Calculated properties

At the rigid-ion Morse (force field) level, Sr3TiGeO7 in I4mm shows a bulk elastic modulus of 142 GPa. At the PBEsol+SOC level, Ni3Cu3V2 in Pmmm, No. 47 (uniaxial [010] strain of +3.6%) shows an electronic density of states near the Fermi level (within about 0.2 eV) of 1.253 states/eV per atom, a largest single-site spin moment (m_max) of 1.586 μB and a maximum on-site orbital magnetic moment (absolute value) of 0.016 μB. At the PET-OMat-S (machine-learned potential) level, Al4NiCoRh2 in P4mm, No. 99 shows a VRH shear modulus G of 87.69 GPa, a Young's modulus E in the Hill approximation of 225.5 GPa, a single-crystal elastic constant C11 of 254.8 GPa, a single-crystal elastic constant C12 of 132.1 GPa, a single-crystal elastic constant C13 of 137.9 GPa and a single-crystal elastic constant C33 of 252.8 GPa. According to GAM, La3Pt2CuIn3 in P-62m has a V/N of 25.1 Å3/atom. At the HSE06+D3(BJ) level, C2HCl5 in Pnma shows a theoretical minimum direct band gap of 6.064 eV. According to DFT (LDA), TaSn2S2Se4 in Cm has a ΔE_f of -0.54 eV atom⁻¹. At the DFT-PBEsol level, ordered K0.5Na0.5BaBr3 in R3, No. 146 (remark: doubtful) shows an orientationally averaged effective hole mass (harmonic average) of 1.424 m₀. At the MACE-MPA-0 (machine-learned potential) level, Co3SrB in Imma, No. 74 shows a bulk elastic modulus of 93 GPa. At the DFT-PBEsol level, W2MoHfO10 in Cm, No. 8 shows a V/N of 13.6 Å3/atom. At the vdW-DF level, Ta2InScO8 in P2, No. 3 (remark: doubtful) shows an orientationally averaged effective hole mass (harmonic average) of 2.836 m₀. Experiment gives unstrained InN (wurtzite, P63mc) a band gap of 0.7 eV (298 K, approximate). At the B3PW91 level, InN in P42/mnm, No. 136 ((001) in-plane biaxial strain of -1.5%, no out-of-plane cell relaxation) shows a theoretical minimum direct band gap of 1.226 eV. At the DFT-PBEsol level, GaIrTi in P63/mmc, No. 194 shows a bulk elastic modulus of 203 GPa.